At the r²SCAN+U+rVV10 level, the (001) surface of C4H6MnO6 (P212121) (ending in H (out of H3O2) over H2O2 (out of H3O2) and MnO) shows a surface formation energy of 0.47 J m-2.
At the r2SCAN level, a (101) slab of marcasite-type RuP₂ (Pnnm, no. 58) (terminated by P over Ru) shows a surface formation energy of 1.63 J m-2.
At the r2SCAN level, the (100) surface of Nb3Ga2 (P4/mbm) (ending in half a plane of Nb over Ga) shows a surface formation energy of 2.40 J m-2.
According to r²SCAN+U, a (010) slab of orthorhombic Mg₂NiO₃ (Immm, no. 71) (terminated by Mg₂NiO₃ over Mg₂NiO₃) has a surface formation energy of 1.12 J m-2.
According to r2SCAN, a (001) slab of tetragonal ZrTa₂N (P4/nmm, no. 129) (terminated by ZrN over Ta) has a surface formation energy of 1.90 J m-2.
At the r2SCAN level, the (01-12) surface of LaNi3 (R-3m) (ending in 3 Ni over La) shows a surface formation energy of 1.49 J m-2.
At the r2SCAN level, the (0001) surface of LiSbF6 (R-3) (ending in half a plane of Li over 3 F) shows a surface formation energy of 0.34 J m-2.
According to r²SCAN+rVV10, a (110) slab of orthorhombic MgCd₂Se₂S (Cmc2₁, no. 36) (terminated by MgCdSeS over CdSe) has a surface formation energy of 0.57 J m-2.
At the r2SCAN level, a (111) slab of orthorhombic Sm₃Tl₅ (Cmcm, no. 63) (terminated by Tl over Tl and Sm) shows a surface formation energy of 0.79 J m-2.
According to r²SCAN+rVV10, a (100) slab of monoclinic IrF₅ (C2/c, no. 15) (terminated by F over F and IrF) has a surface formation energy of 0.15 J m-2.
At the r2SCAN level, a (111) slab of tetragonal IrGa₃ (P4₂/mnm, no. 136) (terminated by Ga over a half-occupied layer of Ga and 2 Ga) shows a surface formation energy of 0.85 J m-2.
At the r²SCAN+rVV10 level, a (111) slab of vacancy-ordered double perovskite Rb₂PtI₆ (terminated by RbI₃ over Pt) shows a surface formation energy of 0.15 J m-2.
At the r2SCAN level, the (11-20) surface of Zr5Sn3B (P63/mcm) (ending in Zr over 2 Sn) shows a surface formation energy of 1.57 J m-2.
According to r2SCAN, a (100) slab of L10 MnIr (P4/mmm, no. 123) (terminated by a half-occupied layer of Mn over Ir) has a surface formation energy of 2.90 J m-2.
At the r2SCAN level, a (101̄4) slab of rhombohedral BaPt₃ (R3̄m, no. 166) (terminated by Pt over BaPt) shows a surface formation energy of 1.10 J m-2.
According to r²SCAN+rVV10, the (111) surface of SrCa2SnTe4 (P2/m) (ending in SrCa2SnTe4 over SrCa2SnTe4) has a surface formation energy of 0.41 J m-2.
According to r2SCAN, a (101̄0) slab of AlB2-type ErSi₂ (terminated by Si over Er) has a surface formation energy of 0.78 J m-2.
According to r2SCAN, the (0001) surface of MgMoN2 (P63/mmc) (ending in half a plane of Mg over N) has a surface formation energy of 2.72 J m-2.
At the r2SCAN level, a (110) slab of marcasite-type RuTe₂ (terminated by Te over Te and 2 Ru) shows a surface formation energy of 1.15 J m-2.
At the r²SCAN+U level, a (101) slab of monoclinic Mg₄MnO₅ (C2/m, no. 12) (terminated by Mg₄MnO₅ over Mg₄MnO₅) shows a surface formation energy of 1.00 J m-2.
According to r2SCAN, a (102̄) slab of monoclinic AgCu₃F₉ (P2₁/m, no. 11) (terminated by 2 F over 2 F and AgF) has a surface formation energy of 0.37 J m-2.
At the r2SCAN level, a (110) slab of cubic Sc₃AlO (Pm3̄m, no. 221) (terminated by a half-occupied layer of Sc over ScAlO) shows a surface formation energy of 1.65 J m-2.
According to r2SCAN, the (0001) surface of YV6Sn6 (P6/mmm) (ending in half a plane of Sn over Sn) has a surface formation energy of 1.53 J m-2.
According to r2SCAN, a (1̄13) slab of triclinic Ba₂ZnB₆O₁₂ (P1̄, no. 2) (terminated by O over O and O) has a surface formation energy of 0.45 J m-2.